{"compound": "orthorhombic InYO₃", "method": "r²SCAN+rVV10", "density [g/cm³]": 6.52, "energy above competing phases [meV/atom]": 33, "cohesive energy [eV/atom]": 5.97}
{"compound": "Cu₃PtY₄", "space_group": "#25", "system": "neutral yttrium vacancy defect (VY), Y-rich", "method": "r2SCAN", "formation energy [eV]": 2.75}
{"compound": "MoMg₃N₄", "space_group": "#31", "method": "r²SCAN+rVV10", "mean surface energy of the equilibrium shape [J/m²]": 1.60, "flatness of the equilibrium shape": 1.16}
{"compound": "Sc₃P₂", "space_group": "#62", "method": "r²SCAN+rVV10", "bulk modulus [GPa]": 102}